Calculated properties

[mBEEF] monoclinic BaAg2SnS2Se2(100) surface in C2, 12.3 Å film (remark: doubtful: it includes the strain energy of another functional's geometry): surface energy = 0.20 J/m2
[LDA] L12 Ni3Ge(111) surface, 4.1 Å film (remark: doubtful: it includes the strain energy of another functional's geometry): surface energy = 2.07 J/m2